amorphous Si3N4 slab terminated by NH2 (4.3 nm⁻²) and NH (4.3 nm⁻²), N atom (bonded to 2 C and Sn, and to Si of the surface) of intact adsorbed Sn(NMe2)4, coverage 0.86 per nm² by PBEsol ΔSCF on r2SCAN+rVV10 geometries (remark: its lab check passed, but had no case like this; one small patch, and a learned potential made the glass; the surface is metastable, as it has a lower form; partly dissociated, with a bond stretched by over 18%; a bond of the surface opens) -> N 1s BE (vs. E_vac of the adsorbate-free surface, one-point calibration to experiment) 403.67 eV, N 1s binding energy shift relative to the substrate peak 2.50 eV
clean Mo(110), reaction MoO2Cl2 → MoOCl2* + O* at a full inhibitor layer of acetic acid (bound by AcOH → C2H3O* + O* + ½ H2; 3.9 per nm²), 1.54 nm² cell, gas at 10 Pa by transition-state theory on rev-vdW-DF2//r2SCAN+rVV10 (remark: not checked against measurements; its electronic state is in doubt; with estimated vibrations) -> activation energy of the reaction from the adsorbed state, from the local Arrhenius slope at 400 °C 0.17 eV, log10 of the forward rate constant from the adsorbed state (s⁻¹) at 400 °C 11.9, base-10 logarithm of the reverse rate coefficient in s⁻¹ at 400 °C 8.6, log₁₀ of the forward reaction rate per surface site (s⁻¹) at 400 °C, back reaction ignored 4.2
Ru(0001), with a quarter layer of O in hcp hollows (2×2), F atom (bonded to Ru of the surface) of reacted NF3 (split into FN (on Ru) and 2 × F (on Ru)), coverage 0.99 per nm² by RPBE ΔSCF on r2SCAN+rVV10 geometries (remark: not checked against measurements; other products may be lower) -> F 1s CLS vs. N-bonded F in gas-phase NF3 (WF of the adsorbate-free surface added) -7.52 eV
splitting of chemisorbed CHC into adsorbed C2 and a hydrogen adatom on Si-terminated NbSi2(10-12) by rev-vdW-DF2 -> d(C–H) at the transition state for the bond being cleaved 1.58 Å, imaginary frequency of the transition state (magnitude, rigid slab) 1058 cm-1, total net Bader charge of the adsorbed species in the TS geometry -2.48 e, ZPE difference between transition state and initial state -0.19 eV
Si(100)-(2×1) slab fully F-capped at the dimers, one F per dimer atom, etch step (*Si)2SiF2 → the surface without it + SiF2(g) (SiF2 leaving; once the site has reacted with 1 F2), 1.18 nm² cell by transition-state theory on HSE06-D3(BJ)//r2SCAN+rVV10 with a ωB97M-V cluster correction (remark: r2SCAN+rVV10 missed its lab check on barriers; the products lie above the transition state; the saddle may be that of another motion) -> base-10 logarithm of the rate constant over the barrier, in s⁻¹, at 25 °C -30.2, base-10 logarithm of the rate constant over the barrier, in s⁻¹, at 250 °C -10.6, base-10 logarithm of the rate constant over the barrier, in s⁻¹, at 600 °C -0.2
AlSb, Ga_Al defect, neutral by r2SCAN + T-matrix and Boltzmann transport (remark: this method missed its lab check) -> lattice thermal conductivity κL (300 K, 1e17 defects/cm³) 62.8 W/(m K), κL at 300 K with 1 × 10¹⁸ defects/cm³ 62.5 W/(m K), lattice thermal conductivity (LTC) with 1 × 10^19 defects/cm^3 at T = 300 K 60.0 W/(m K), lattice thermal conductivity at 300 K for a defect concentration of 1 × 10²⁰ cm⁻³ 45.4 W/(m K), lattice thermal conductivity (LTC) with 1 × 10^21 defects/cm^3 at T = 300 K 21.8 W/(m K)
amorphous phase of In-Ga-Zn-O with 4:2:3 cation stoichiometry, O atom (bonded to 2 In and 2 Zn; 3.26 Å from the defect) at an O vacancy holding one H (charge +1; as H on metal; the missing O was bonded to 2 In and 2 Zn; nearest metals In at 2.0 Å, Zn at 2.2 Å, In at 2.3 Å, Zn at 2.6 Å and In at 3.4 Å) by r²SCAN (remark: such values missed their lab check; a learned potential made the glass; the sign means little, as η is near 1) -> C_Q(¹⁷O) -0.75 MHz, quadrupole asymmetry parameter η 0.97
m-ZrO2, Ba_Zr defect, charge -2, atom: O with 2 Zr at 1.94 to 2.07 Å and 1 Ba at 2.42 Å, 2.4 Å from the defect by r²SCAN (remark: HSE06 may give another structure) -> ground-state Bader charge of O -1.27 e, Δq_Bader(O) relative to the pristine bulk 0.03 e
the reaction HCN* → CN* + H* on Al/Sc-terminated Al3Sc(111) by harmonic transition-state theory on rev-vdW-DF2 (remark: this method missed its lab check on barriers; the surface itself rearranges) -> log10(k_rev/s⁻¹) at 300 °C, per site at unit coverages 3.4
amorphous phase of In-Ga-Zn-O with 2:1:2 cation stoichiometry, In atom (bonded to 5 O; to 6 O without the defect; 2.54 Å from the defect) at an O vacancy (charge 0; the missing O was bonded to 3 In; nearest metals In at 1.8 Å, In at 1.9 Å, In at 2.5 Å, In at 3.2 Å and Zn at 3.5 Å) by LAK on r2SCAN geometries (remark: such values missed their lab check, which had only other elements; a learned potential made the glass) -> ¹¹⁵In C_Q -312 MHz
clean W(110), reaction MoCl5 → MoCl4* + Cl* at a full inhibitor layer of butanethiol (bound by BuSH → C4H9* + S* + ½ H2; 2.7 per nm²), 1.48 nm² cell, gas at 10 Pa by transition-state theory on rev-vdW-DF2//r2SCAN+rVV10 (remark: not checked against measurements; its electronic state is in doubt; the inhibitors move aside, over an unknown barrier; with estimated vibrations) -> activation energy of the reaction from the adsorbed state, from the local Arrhenius slope at 400 °C 0.34 eV, log10 of the forward rate constant from the adsorbed state (s⁻¹) at 400 °C 10.6, base-10 logarithm of the reverse rate coefficient in s⁻¹ at 400 °C 9.4, log₁₀ of the forward reaction rate per surface site (s⁻¹) at 400 °C, back reaction ignored 4.1
α-quartz SiO2(0001) with 9.7 geminal silanols per nm², after replacing 3.5 OH per nm² by F, 1.44 nm² cell by HSE06//r2SCAN+rVV10 -> vacuum level offset between the modified and unmodified surfaces (modified minus unmodified), referenced to the bulk-like region of the slab 0.20 eV
ZnO, nearest-neighbor Vac_Zn–F_O pair, charge +1, spin 1, about Cs symmetry, nucleus: Zn with 4 O at 1.94 to 2.01 Å, 2.01 Å from the atom with the most spin, mean of 2 alike, the lower in isotropic coupling's size of 2 such by HSE06 (remark: the isotropic part lacks core polarization) -> smallest-magnitude principal value of the ⁶⁷Zn hyperfine tensor -7.13 MHz, principal component of A(⁶⁷Zn) with the second-largest absolute value -10.5 MHz, ⁶⁷Zn principal hyperfine coupling constant (largest in magnitude) -10.7 MHz
an adlayer of NO on Si-terminated C49-TiSi2(021) (axes a < c < b), 1.36 nm² cell by r2SCAN+rVV10//rev-vdW-DF2 (remark: not checked against measurements; at best metastable in rev-vdW-DF2) -> mean adsorption energy (per adsorbate, negative for favorable adsorption) at a surface density of 3.7 nm⁻² -2.62 eV
clean (111) surface of copper in comparison with amorphous SiO2 bearing 4.1 OH per square nanometer, initial uptake of (cyclopentadienyl)tris(dimethylamido)hafnium after the inhibitor trimethoxy(propyl)silane (100 Pa; a full layer wherever it stays), precursor at 10 Pa by transition-state theory on r2SCAN+rVV10 (no better than guessing on published processes) (remark: this method missed its lab check on sticking probabilities; first steps on ideal surfaces, not a film's selectivity; one patch of a glass that a learned potential made; the slab has a lower form; this approach missed its lab check on selectivity; uptake on Cu(111) may be too high) -> log10 of the Cu(111)/SiO2 uptake rate ratio at 150 °C 0.0, log10 of the Cu(111)/SiO2 uptake rate ratio at 250 °C -0.1, log10 of the Cu(111)/SiO2 uptake rate ratio at 350 °C -0.8
CoP2 (P21/c) by r2SCAN+rVV10//rev-vdW-DF2 (remark: not checked against measurements) -> ΔGf at T = 200 °C (harmonic, reference states: solid Co, black P) -0.514 eV/atom, ΔGf at T = 300 °C (harmonic, reference states: solid Co, black P) -0.507 eV/atom, ΔGf at T = 400 °C (harmonic, reference states: solid Co, black P) -0.499 eV/atom
amorphous phase of In-Ga-Zn-O with 5:1:3 cation stoichiometry, In atom (neighbours O at 2.04, 2.10, 2.17, 2.29 and 2.34 Å; nearest metal Zn at 3.05 Å; 2.49 Å from the defect) at interstitial H (charge +1; as a hydroxyl; nearest metals In at 2.5 Å, In at 2.6 Å, In at 2.7 Å, In at 2.7 Å and In at 3.0 Å) by HSE06 on r2SCAN geometries (remark: such values missed their lab check, which had only other elements; a learned potential made the glass) -> ¹¹⁵In C_Q 316 MHz, quadrupole asymmetry parameter η 0.47
the aqueous conversion of [Ta(C2H4O2)(OH)3(H2O)] (distorted octahedral, singlet, ligand bound by 2 alcohol O) to [Ta(C2H5O2)(OH)4] (octahedral, singlet, ligand bound by 1 alcohol O and 1 alcohol OH, protonated at coordinated alcohol O), balanced by liquid water; ligand, in any protonation state: ethylene glycol by LC-ωPBE-D3(BJ)/SMD//B3LYP-D4 with no outer waters (remark: not checked against measurements) -> ΔG° at 25 °C 6.4 kJ/mol
wurtzite AlN(0001) film sandwiched between two Pt(111) electrodes under short-circuit boundary conditions, 10 cation planes thick, fcc Pt strained to fit the film, abrupt single-domain model by HSE06 band edges on the r2SCAN+rVV10 line-up (remark: this method missed its lab check; an electrode reconstructed) -> EC − EF at the interface that the polarisation points away from 3.57 eV, conduction-band offset from the electrode Fermi level (P toward the interface) 3.61 eV, depth of the valence-band maximum below the electrode Fermi level (P away from the interface) 2.11 eV, φBp at the interface where P points from the film into the electrode 2.07 eV
substitutional Bi on the Se site in freestanding 2H-WSe2 monolayer by rev-vdW-DF2 (remark: such values missed their lab check) -> (+1/0) thermodynamic transition level above the valence band edge -0.22 eV, donor ionization energy (+1/0) 1.82 eV, absolute (+1/0) transition level (vacuum level = 0) -5.54 eV, acceptor ionization energy (0/−1) 0.62 eV, (0/−1) thermodynamic transition level below the conduction band edge 0.98 eV, absolute (0/-1) transition level (vacuum level = 0) -4.70 eV
Pt2In3 (P-3m1), r2SCAN structure by HSE06 + Boltzmann transport with a constant mean free path (remark: the same calculation in r2SCAN missed its lab check) -> ordinary low-field Hall coefficient RH for B ∥ a at 295 K (negative for electrons) 4.05 ×10⁻¹⁰ m³/C, ordinary weak-field Hall coefficient at 295 K with the field along the c axis (negative for electron-like carriers) 4.70 ×10⁻¹⁰ m³/C, orientation-averaged normal Hall coefficient at 295 K (low field, negative for n-type conduction) 4.27 ×10⁻¹⁰ m³/C
oxidation by H2O2(aq) combined with H3O⁺ of the indium-phosphorus bond in the In(OH)2(H2O)-PH2 cluster used to model InP, 3 further explicit waters, etchant at 1 mol/L, its parts already together, multistep oxidation by PBE0-D3(BJ)/SMD//B3LYP-D4 (remark: this method missed its lab check; no saddle was found, so a constrained structure stands in for it; includes the metal's uptake of water; the metal may hold too few waters) -> ΔG(separated reactants → transition state 2) for forming the In–O bond at 25 °C -332.6 kJ/mol
3C-SiC (F-43m), interstitial P, charge +5 by GGA-PBEsol -> nearest-neighbor P–C distance (2 C atoms) 1.76 Å, force constant k of the P–C stretch (2 nearest C atoms) 14.4 eV/Å², distance from P to each of its 3rd to 4th closest C neighbors 1.90 Å, radial force constant per pair for the 3rd to 4th shortest P–C distances 4.9 eV/Å², nearest-neighbor P–Si distance 2.40 Å, P–Si stretching force constant for the nearest Si atom 8.6 eV/Å²
La3PbC (Pm-3m), r2SCAN structure by r2SCAN + spin-orbit coupling + Boltzmann transport with a constant mean free path (remark: not checked against measurements) -> transverse Lorentz-force magnetoresistance Δρ/ρ (mean over three axes, B × MFP = 100 T nm) 0.47 %, transverse Lorentz-force magnetoresistance Δρ/ρ (mean over three axes, B × MFP = 1000 T nm) 15 %, orbital contribution to the longitudinal magnetoresistance at Bλ = 100 T nm, averaged over x, y and z 0.080 %, orbital contribution to the longitudinal magnetoresistance at Bλ = 1000 T nm, averaged over x, y and z 1.6 %
amorphous phase of In-Ga-Zn-O with 2:2:1 cation stoichiometry, O atom (bonded to 1 In and 2 Ga; 2.94 Å from the defect) at interstitial H (charge +1; as a hydroxyl; nearest metals Zn at 2.4 Å, Zn at 2.6 Å, In at 2.7 Å, In at 2.7 Å and In at 2.8 Å) by r²SCAN (remark: not checked against measurements; a learned potential made the glass; without the cell's charged background, about 0.2 eV higher per unit of positive charge; with the core hole its sign may differ) -> initial-state O 1s binding energy relative to the average for oxygen in the defect-free film 0.46 eV, O 1s BE shift (initial state only, same atom, defective minus pristine) 0.12 eV
amorphous InGaZnO4 generated with a cooling rate of 270 K/ps, Zn atom (bonded to 5 O at 1.94 to 2.19 Å), defect-free, quenched sample 8 by LAK on r2SCAN geometries (remark: such values missed their lab check; a learned potential made the glass) -> QCC C_Q for Zn-67 -23.4 MHz
amorphous Al2O3 with 7.2 OH per nm², reaction O-H* + MoOCl4 → O-MoOCl3* + HCl at a full inhibitor layer of bis(dimethylamino)dimethylsilane (bound by SiMe2(NMe2)2 + H* → SiC4H12N* + C2H7N; 1.8 per nm²), 1.11 nm² cell by HSE06-D3(BJ)//r2SCAN+rVV10 (remark: not checked against measurements; one patch of a glass that a learned potential made; the slab has a lower form) -> ΔE_rxn (separated reactants → separated products) -0.64 eV
gas-phase reaction Ag(OEt) → Ag + OEt by r2SCAN-D4//PBE0-D3(BJ) (remark: not checked against measurements) -> ΔH_diss(298 K) of the bond 170.2 kJ/mol
SiO2 on relaxed Si0.5Ge0.5(001), Si atom (bonded to 4 O at 1.60 to 1.62 Å; 6.0 Å into the amorphous SiO2 from the interface) in a stack by HSE06 (remark: one small model of the interface; the alloy is an ordered stand-in) -> q_Si (IAO, ground state) 1.84 e
antipolar orthorhombic (Pbca) ZrO2 with Ti on 6.25% of the cation sites, clamped to the polar phase's (111) plane at +1% biaxial strain, in its own lowest orientation, one quasi-random Zr30Ti2O64 cell by GGA-PBEsol (remark: not checked against measurements) -> min(apc, bpc, cpc) 5.031 Å, intermediate pseudo-cubic cell parameter 5.076 Å, longest pseudocubic lattice parameter 5.260 Å
Co (P63/mmc), freestanding 0.49-nm-thick (11-20)-oriented thin film, 4 atomic layers by RPBE on rescaled PBEsol geometries -> DOS at EF 1.08 states/(eV atom)
clean Rh(111), O atom (in C10H10Co2O4; bonded to C, and to Rh of the surface) of reacted dicobalt hexacarbonyl tert-butylacetylene (split into C10H10Co2O4 (on Rh) and 2 × CO (on Rh)), coverage 1.01 per nm² by r2SCAN ΔSCF on r2SCAN+rVV10 geometries (remark: its lab check passed, but had no case like this; other products may be lower) -> O 1s core-electron binding energy (CEBE) from EF on a scale anchored to one measured line 530.85 eV